First-principles data

Within PBEsol on HSE06 geometries, a substitutional Se impurity at the O site in baddeleyite-type hafnium(IV) oxide (charge -1, spin 1/2, on the O site with 3 Hf at a mean 2.08 Å, about C1 symmetry, nucleus: Hf with 7 O at 2.04 to 2.26 Å, 6.71 Å from the atom with the most spin) is found to have a net unpaired spin inside the atomic Voronoi polyhedron of 0.005 electrons.